DFT results

1. Bi1 Mg4 Ni1 (No. 71): DFT (r2SCAN) width of the energy range where the principal components of Re ε differ in sign 0.00 eV, average interband contribution to Im(ε) in the 800–2500 nm range 34
2. Sr2Mg2Cu (C2/c): DFT (r2SCAN) real permittivity ε′ at 633 nm -11, imaginary part of the dielectric constant at a wavelength of 633 nm 9.6
3. Cu1 La4 Te3 (No. 13): r2SCAN+rVV10 DOS at EF with SOC 0.67 per eV per atom
4. Fe1 I6 Mn2 (No. 12): r2SCAN+U+rVV10 density of states effective mass of holes 3.9 m_e, effective density of states for holes at T = 300 K 2e+20 per cm³, energy separation to the next valence band of the same spin 0.01 eV
5. MgNiIn4 (I4/mcm): DFT (r2SCAN) In quadrupolar coupling magnitude 120 MHz, highest nuclear quadrupole resonance frequency of indium 18.6 MHz
6. Ra2CmMoO6 (No. 139): hybrid DFT (HSE06) maximum magnitude of the sphere-integrated Cm moment 6.35 μ_B, largest sphere-integrated Mo moment magnitude 0.50 μ_B
7. Al2 Cl8 V1 (No. 15): r2SCAN+U+rVV10 shifted to the HSE06 gap n (λ = 589 nm, E nearly ⊥ bc) 1.70, b-axis refractive index at 589 nm 1.72, n (λ = 589 nm, E at 3° to c) 1.73
8. As1 La4 S2 Sb1 (No. 10): r2SCAN+rVV10 mean Bader effective charge QB of La 1.61 e, mean Bader effective charge QB of Sb -1.64 e, mean Bader effective charge QB of As -1.77 e, mean Bader effective charge QB of S -1.51 e
9. AcCmZr2O7 (No. 74): DFT (r2SCAN) M_tot 0.00 μB per formula unit
10. Cu10 Si3 (No. 176): DFT (r2SCAN) n(Cu 3d) per atom summed over filled states 9.8, occupied Cu 3d band centre relative to EF -3.68 eV, n(Si 3p) per atom summed over filled states 3.5, occupied Si 3p band centre relative to EF -4.46 eV
11. C14H12ClCuN2O4 (C2/c): r2SCAN+rVV10 CBM effective mass 4.10 m_e
12. Ca3 Fe2 Ni4 (No. 12): DFT (r2SCAN) electric field gradient Vzz at Fe 7.20 ×10²¹ V/m², electric field gradient asymmetry η at the iron nucleus 0.64
13. Ag7 Al1 Zn4 (No. 12): DFT (r2SCAN) mean Ag Bader volume 18.1 Å³, mean Zn Bader volume 13.6 Å³, mean Al Bader volume 10.6 Å³
14. ZrRuPdAl (F-43m): DFT (r2SCAN) calculated E_gap 0.00 eV
15. Ga2 Nb3 (No. 127): DFT (r2SCAN) Nb 4d projected DOS at the Fermi level (states/eV per Nb atom) 0.52, Ga 4s projected DOS at the Fermi level (states/eV per Ga atom) 0.004, Ga 4p projected DOS at the Fermi level (states/eV per Ga atom) 0.080
16. Al1 Ca1 Sn2 (No. 139): DFT (r2SCAN) DOS at EF with SOC 0.31 per eV per atom
17. B4 Ca2 Ir2 Rh3 (No. 69): DFT (r2SCAN) Rh–B nearest-neighbor distance 2.11 angstrom, Ir–B nearest-neighbor distance 2.17 angstrom, Ca–B nearest-neighbor distance 3.03 angstrom
18. Ba2 Ga6 Ni1 Rh1 (No. 166): DFT (r2SCAN) bare intraband plasma frequency ħω_p 2.30 eV, lowest unscreened intraband plasma energy over electric-field directions 2.21 eV, ħω of the lowest plasmon 12.07 eV, solar absorptivity of the opaque material 42 %, T_lum (film thickness 10 nm) 20 %, width of the energy range where the principal components of Re ε differ in sign 0.00 eV
19. C12H16CoN6O2S2 (P-1): r2SCAN+rVV10 electron effective mass mn* (density of states) 7.1 m_e, effective density of states at the conduction band edge at 300 K 4.7e+20 per cm³, energy distance to the next-lowest conduction band with the same spin orientation 0.10 eV, exchange splitting between the conduction band minima of the two spin channels 0.14 eV, hole mass 20 m_e, density of states effective mass of holes 10 m_e
20. As2 Ca1 Cu1 Mn1 (No. 119): DFT (r2SCAN) net magnetization 0.80 μB/atom
21. C20H22AuF6N2O6Sb (No. 2): r2SCAN+rVV10 cell volume per atom 10.3 Å³/atom
22. MnNb4O12 (P1): r2SCAN+U electron mass 28° off the [1−1−1] direction 3.1 m_e, electron mass 11° off the [01−1] direction 5.3 m_e, electron mass 10° off the [111] direction 12 m_e
23. SrMgPtZn2 (Imm2): DFT (r2SCAN) mean Bader effective charge QB of Sr 1.39 e, mean Bader effective charge QB of Mg 1.46 e, mean Bader effective charge QB of Pt -1.86 e, mean Bader effective charge QB of Zn -0.49 e
24. Cr1 O6 P2 (No. 15): r2SCAN+U hole mass 18° off [101] 18 m_e, mh* along [10−1] 34 m_e
25. Nb1 Rb3 Se2 Te2 (No. 42): r2SCAN+rVV10 shifted to the HSE06 gap calculated offset of the absorption onset above the band gap 0.03 eV, direct absorption onset at α = 10 μm⁻¹ 2.56 eV, absorption coefficient at 589 nm from direct transitions 0.00 per μm, η_max of an ideal 0.5 μm thick solar cell (direct transitions only) 19.1 %
26. In1 La1 Zn3 (No. 67): DFT (r2SCAN) 450 nm reflectance 52 %, 550 nm reflectance 55 %, 633 nm reflectance 56 %, 650 nm reflectance 56 %
27. Cl3 Ga1 Gd3 (No. 221): r2SCAN+rVV10 net magnetization 0.00 μB/atom
28. Ga1 La2 Pt2 (No. 65): DFT (r2SCAN) bare intraband plasma frequency ħω_p 3.86 eV, lowest unscreened intraband plasma energy over electric-field directions 3.63 eV, ħω of the lowest plasmon 12.48 eV, plasmonic quality factor −ε1/ε2 at 633 nm 0.23, solar absorptivity of the opaque material 45 %, T_lum (film thickness 10 nm) 35 %
29. Br4 Hg1 In4 (No. 12): r2SCAN+rVV10 enthalpy of formation -0.57 eV per atom
30. La2PdPt4Sn3 (P-4m2): DFT (r2SCAN) real permittivity ε′ at 633 nm -1.4, imaginary part of the dielectric constant at a wavelength of 633 nm 14
31. Au1 Cu2 Y5 (No. 140): DFT (r2SCAN) closest Cu–Cu contact distance 2.44 angstrom, Y–Cu nearest-neighbor distance 2.85 angstrom, Y–Au nearest-neighbor distance 3.08 angstrom
32. Au5 P1 Sr6 (No. 71): DFT (r2SCAN) dip position in the reflection spectrum 430 nm, reflectance at the dip minimum 28 %